Computed values

ferroelectric LiO₃Ta, Rh on the Li site (Rh_Li) by HSE06 hybrid DFT -> Rh–O nearest-neighbour bond length for charge -2 2.02 angstrom, Rh off-site displacement, q = -2 0.94 angstrom
HfZrO4 (Cmmm), Rh on Hf's site by DD-RSH-CAM -> Rh–O nearest-neighbour bond length for charge 0 1.98 angstrom, Rh off-site displacement, q = 0 0.00 angstrom, Rh–O nearest-neighbour bond length for charge -1 2.07 angstrom, Rh off-site displacement, q = -1 0.00 angstrom, Rh–O nearest-neighbour bond length for charge -2 2.12 angstrom, Rh off-site displacement, q = -2 0.00 angstrom
corundum-type Ga₂O₃, Rh on the Ga site (Rh_Ga) by r2SCAN meta-GGA -> Rh–O nearest-neighbour bond length for charge +3 1.89 angstrom, Rh off-site displacement, q = +3 0.14 angstrom, Rh–O nearest-neighbour bond length for charge +2 1.92 angstrom, Rh off-site displacement, q = +2 0.13 angstrom, Rh–O nearest-neighbour bond length for charge +1 1.97 angstrom, Rh off-site displacement, q = +1 0.12 angstrom
rhombohedral FOY, Rh on the Y site (Rh_Y) by DD-RSH-CAM (remark: this charge state isn't settled) -> Rh–O nearest-neighbour bond length for charge +4 1.86 angstrom, Rh off-site displacement, q = +4 0.61 angstrom
zircon (O₄SiZr), Rh on the Zr site (Rh_Zr) by DD-RSH-CAM -> Rh–O nearest-neighbour bond length for charge -2 2.16 angstrom, Rh off-site displacement, q = -2 0.16 angstrom, Rh–O nearest-neighbour bond length for charge -3 2.26 angstrom, Rh off-site displacement, q = -3 0.34 angstrom